Computed values

1. zinc blende GeSi, Er at the Si position, ordered structure, charge state +1, off-center Er, free-carrier scattering neglected, defect concentration 1 × 10²⁰ cm⁻³: HSE06 (partly with r²SCAN force constants) + T-matrix and Boltzmann transport (remark: the same calculation in r2SCAN missed its lab check on dopants that give free carriers; rough, as its electronic state depends on the k-points; the real, disordered material conducts heat much less well) lattice thermal conductivity at 300 K (free paths limited by boundaries to 20 nm) 6.34 W/(m K), lattice thermal conductivity at 300 K (free paths limited by boundaries to 100 nm) 10.7 W/(m K), lattice thermal conductivity at 300 K (free paths limited by boundaries to 1000 nm) 14.8 W/(m K)
2. amorphous 1:1:4 indium-gallium-zinc oxide, 12 O atoms (those within 4 Å of the defect) at an O vacancy (charge +2; the missing O was bonded to 1 In and 3 Zn; nearest metals Zn at 1.9 Å, Zn at 2.1 Å, In at 2.2 Å, Zn at 2.5 Å and Zn at 3.6 Å): DFT-r2SCAN (remark: not checked against measurements; a learned potential made the glass; without the cell's charged background, about 0.2 eV higher per unit of positive charge) mean initial-state O 1s binding-energy shift (relative to the same atoms without the defect) 0.33 eV
3. gaseous SbS2⁻, singlet, anion of: antimony disulfide: ωB97X-D3(BJ) Sb-S distance (center to ligand) 2.255 Å, S-Sb-S angle 112 degrees
4. Lu-doped layered hexagonal AlN (16.7% of cation sites, layers held flat), epitaxial constraint: wurtzite-phase (0001), biaxial strain 0%, single quasirandom configuration, Al<sub>40</sub>Lu<sub>8</sub>N<sub>48</sub>: DFT (LDA) (remark: not checked against measurements) energy relative to the wurtzite film 345.8 meV per formula unit